First-principles data

At the rSCAN level, a neutral O monovacancy (VO) (site 1 of 2) in ScSi$_2$TaO$_8$ in I$\bar{4}$m2, tetragonal (calculated in a cell of 36 atoms) shows a calculated widest DOS gap near the Fermi level E$_F$ of 2.174 eV and a calculated electronic gap between occupied and empty levels of 2.174 eV.
At the PBEsol+D3(BJ) level, AlGa$_2$As$_3$ in P3m1, trigonal shows a calculated widest DOS gap near the Fermi level E$_F$ of 0.411 eV and a calculated electronic gap between occupied and empty levels of 0.411 eV.